First-principles data

Q: What does r2SCAN+rVV10 give for Pb4Br4ICl3 (Cm) (remark: doubtful: the cell and its end members may not have kept one structure)?
A: The mixing energy relative to PbBrI and PbBrCl in the P21/m structure is 27.06 meV per atom.

Q: What does DFT-LDA give for Pb₄Br₄I₃Cl (Cm, No. 8) (remark: doubtful: it includes the strain energy of another functional's geometry)?
A: The mixing energy relative to PbBrI and PbBrCl in the P21/m structure is 18.38 meV per atom.